formula; symmetry; case; functional; remark; result
wurtzite GaN; P6₃mc, no. 186; pair made of a nitrogen interstitial and hydrogen in an interstitial position, charge 0, atom: Ga with 4 N at 1.86 to 1.94 Å, 2.8 Å from the defect; r²SCAN; -; "Bader charge of Ga (ground state) 1.62 e; change in the Bader charge of Ga (from the perfect crystal) 0.01 e"
amorphous InGaZnO4 with 6.9 OH per nm²; -; Ga atom (bonded to 3 Cl, and to O of the surface) of intact adsorbed GaCl3, coverage 0.86 per nm²; r2SCAN on r2SCAN+rVV10 geometries; "one small patch, and a learned potential made the glass; the surface is metastable, as it has a lower form; at best metastable, as a reacted form is lower"; "Bader charge of Ga (ground state) 1.69 e; Bader charge of Ga (with the core hole, counting its charge) 2.00 e; adsorbate's gain of Bader electrons with the core hole (which overstates the charge transfer) 0.18"
zinc-blende GaAs; F-43m; C on As's site next to a vacancy of As, charge +2, atom: Ga with 1 C at 1.98 Å and 2 As at 2.46 Å, 2.0 Å from the defect; r²SCAN; -; "Bader charge of Ga (ground state) 0.80 e; change in the Bader charge of Ga (from the perfect crystal) 0.13 e"
bare β-Ga₂O₃ (010) surface; -; "surface Ga atom (bonded to 3 O, and to O of the adsorbate; 0.2 Å below the adsorbate-free surface's top heavy atom) beside reacted acetylacetone (enol) (split into C5H7O2 (on Ga) and H (on O)), adsorbate coverage of 0.73 per nm²"; r2SCAN on r2SCAN+rVV10 geometries; "the surface is metastable, as it has a lower form; other products may be lower"; "Bader charge of Ga (ground state) 1.89 e; Bader charge of Ga (with the core hole, counting its charge) 2.29 e"